Calculated properties

crystal & symmetry & system & expt. & functional & remark & magnetic moment per atom [μ_B/atom] \\
\hline
Mn₃TeO₆ & R-3, #148 & -2.25% biaxial strain in the (11-20) plane & - & mBJ & not the ground state & 1.50 \\
Ga₂Co₃InO₉ & Cmcm, #63 & - & - & r²SCAN & - & 0.00 \\
CdMn₆O₈ & Fm-3m, #225 & - & - & PBE+U & - & 1.73 \\
VInSe₄ & P2/m, #10 & +3% shear strain between [001] and [010] & - & PBE+D3(BJ) & - & 0.07 \\
ZnCrFeO4 & Imma & - & - & r²SCAN & - & 0.29 \\
TiCrCN & Cm, #8 & +2.4% shear strain between [001] and [010] & - & GGA-PBEsol & - & 0.00 \\
CoRu₄Mo₈W₂ & P4₂/mnm, #136 & - & - & GGA-PBE & - & 0.00 \\
Al₇Fe₅Lu & Imm2, #44 & - & - & GGA-PBE & - & 0.64 \\
Ni₂AuAgF₆ & Cmcm, #63 & - & - & r²SCAN & - & 0.00 \\
CrZr₁₀Sb₅ & I422, #97 & - & - & GGA-PBE & - & 0.06 \\
Ni₃Pt & C2/m, #12 & - & Ni0.75Pt0.25 (alloy): saturation moment per atom = 0.44 μB & GGA-PBE & - & 0.60 \\
SmPd2Ga2 & I4/mmm & -2.4% uniaxial strain along [100] & - & GGA-PBE & - & 1.21 \\
BiFePb₂O₆ & Fm-3m, #225 & at 4 GPa & - & GGA-PBE & - & 0.30 \\
SnNiBr4 & - & sheet & - & HSE03 & - & 0.33 \\
W2Mn3Si & P63/mmc & spins alternating (0001) planes & - & r²SCAN & - & 0.00 \\
Co₃RuSi₄ & R3, #146 & +2% biaxial strain in the (0001) plane, other dimensions held & - & DFT-LDA & - & 0.07 \\